{"formula": "LiSeAsS", "sg": "Pm, monoclinic", "xc": "r²SCAN", "E_f [eV/atom]": -0.69}
{"formula": "Ba2NiAgAs2", "sg": "P-6m2, hexagonal", "xc": "sX-LDA", "density of electronic states g(E) within roughly 0.2 eV on either side of the Fermi level [states/eV per atom]": 0.205}
{"formula": "TiWAu", "sg": "P-3m1, trigonal", "xc": "GGA-PBEsol", "remark": "without LO-TO splitting", "highest-frequency Γ mode without LO–TO splitting [cm⁻¹]": 287}
{"formula": "Ti3AuN", "sg": "Pm-3m, cubic", "case": "+2% biaxial strain in the (001) plane", "xc": "PBEsol+DMFT", "maximum PM-phase persistent d-shell moment [μ_B]": 0.310, "maximum instantaneous local moment of a d shell [μ_B]": 1.605, "mass enhancement m*/m": 1.380}